Simulation summary

[DFT (PBE)] Sr2TiSnO6 (P4/mbm): energy relative to the ordered I4/m structure = -1.963 meV atom⁻¹